With BEEF-vdW, we obtain for Cu substituting for Ni in hexagonal Ru3Ni intermetallic (space group P-6m2) (1 in 9) (remark: doubtful: it includes the strain energy of another functional's geometry) a substitution energy of 0.21 eV.